First-principles data

According to LDA, hexagonal Co4PtNi (space group P6/mmm, hexagonal) has a formation enthalpy of 0.05 eV per atom.